Computed values

the Al2Ni2PtRu(110) surface [#99] (9.9 Å film) was studied in r²SCAN+rVV10, where its surface formation energy equals 2.27 J/m^2.

Within DFT-PBEsol, In2Ni2Mg3 [#166] is found to have a B0 of 76 GPa.

Within MVS, a neutral Y vacancy (VY) (next to 2 P, 1 S and 3 Se) in Y8P3Se4S [#166] (32-atom cell) is found to have an average DOS within approximately ±0.4 eV of the Fermi level of 0.303 states/eV per atom.

the IrRu(10-10) surface [#164] (4.7 Å film) was studied in DFT-r2SCAN, where its average nearest-neighbor distance equals 2.606 Å, its geometric slab thickness excluding atomic radii equals 2.835 Å and its separation of the closest pair of atoms equals 2.586 Å.

the LaCN2F(100) surface [#63] (7.7 Å film) was studied in DFT-HSE06, where its calculated VBM–CBM gap equals 4.47 eV.

the ordered Ga0.4Al0.6N(001) surface [#139] (10.3 Å film) was studied in DFT-r2SCAN, where its IP equals 5.05 eV.

Within HLE17, a neutral Ru vacancy (VRu) in GaRu2P [#123] (32-atom cell) (remark: doubtful: the average over energy may be far from the value at the Fermi level itself, and can even change the other way) is found to have an average DOS within approximately ±0.4 eV of the Fermi level of 0.350 states/eV per atom.

Within DFT-r2SCAN, a neutral Al vacancy (site 2 of 2) in Fe2GaAl [Pm-3m] (32-atom cell) is found to have an average displacement of first-nearest-neighbor atoms away from the defect site of -0.294 Å and a largest displacement magnitude among host-lattice atoms of 0.298 Å.

BiSb3Se4Cl4 [#8] was studied in r²SCAN+D3(BJ), where its average high-frequency dielectric constant equals 6.572 and its directionally averaged long-wavelength refractive index equals 2.564.

Within vdW-DF-C09, a neutral S vacancy (VS) (next to 2 As) in a sheet of AsS2 (30-atom cell, S-rich) (remark: doubtful: it includes the strain energy of another functional's geometry) is found to have a ΔEf of 1.02 eV.

the PtRhScMg(110) surface [#216] (6.7 Å film) was studied in r²SCAN+SOC, where its electron work function equals 4.19 eV.

Au substituting for Si (AuSi) in thortveitite-type Lu2Si2O7 (1 in 6) was studied in DFT-r2SCAN, where its total spin magnetic moment of the cell equals 1 Bohr magnetons and its largest local spin magnetic moment μ_spin equals 0.480 Bohr magnetons.